DFT results

## YAlO3 (yttrium orthoaluminate) (space group R32)
MACE-MPA-0+D3(BJ) (machine-learned potential) results
lowest Γ-point phonon frequency excluding acoustic modes (imaginary reported as negative): 129.4 1/cm

## Pt2CuAl6 (space group I4/mmm), -0.75% equibiaxial strain in (001)
GGA-PBE results
lowest Γ-point phonon frequency excluding acoustic modes (imaginary reported as negative): 86.91 1/cm